At the r2SCAN level, Rb3PaO4 (Cmmm) shows a Rb 4p orbital occupancy per atom of 5.9, an occupied Rb 4p band centre relative to the VBM of -10.37 eV, a Pa 6d orbital occupancy per atom of 1.7, an occupied Pa 6d band centre relative to the VBM of -2.49 eV, a Pa 5f orbital occupancy per atom of 1.5 and an occupied Pa 5f band centre relative to the VBM of -1.34 eV.
According to r2SCAN, Ca₅Au₄Bi (P4/mmm, tetragonal) has a B_0 of 52 GPa.
At the r2SCAN level, Sr₅Ga₂Al₃Sn (P6̄m2, hexagonal) shows a mean atoms-in-molecules (AIM) charge on Sr of 1.26 e, a mean atoms-in-molecules (AIM) charge on Ga of -1.77 e, a mean atoms-in-molecules (AIM) charge on Al of -0.12 e and a mean atoms-in-molecules (AIM) charge on Sn of -2.40 e.
According to r2SCAN, Ba₂Pd₆AlP (R3̄m, rhombohedral) has a resistivity × MFP, worst axis of 589 ×10⁻¹⁶ Ω m².
According to r²SCAN+rVV10, C₈H₂O₃Br₂ (P1̄, triclinic) has an elastic modulus c11 of 27.3 GPa, an elastic modulus c12 of 9.1 GPa, an elastic modulus c13 of 15.0 GPa, an elastic modulus c22 of 16.3 GPa, an elastic modulus c23 of 4.3 GPa and an elastic modulus c33 of 36.1 GPa.
At the r2SCAN level, NiPt6Sn (P4/mmm) shows a Ni spin moment magnitude (with SOC) of 1.27 μB.
According to r²SCAN+U, CrTa₂O₅N (P2₁, monoclinic) has a B_0 of 227 GPa.
At the r2SCAN level, NaSi₂O₄(OH)·H₂O (Fdd2, orthorhombic) shows a mean atoms-in-molecules (AIM) charge on Na of 0.90 e, a mean atoms-in-molecules (AIM) charge on H of 0.64 e, a mean atoms-in-molecules (AIM) charge on Si of 3.34 e and a mean atoms-in-molecules (AIM) charge on O of -1.58 e.